First-principles data

We ran r2SCAN on a Zn atom (bonded to 4 O; 3.19 Å from the defect) at an O vacancy holding one H (charge +1; as H on metal; the missing O was bonded to 1 In, 1 Ga and 1 Zn; nearest metals Zn at 1.9 Å, In at 2.1 Å, Ga at 2.7 Å, Zn at 3.4 Å and Zn at 3.4 Å) in amorphous InGaZnO4 of low density (5.53 g/cm³) (remark: such values missed their lab check; a learned potential made the glass; includes a lasting rearrangement of the glass; the sign means little, as η is near 1) and found that its nuclear quadrupole coupling constant C_Q of ⁶⁷Zn is -28.1 MHz and its electric-field-gradient (EFG) asymmetry η is 0.95.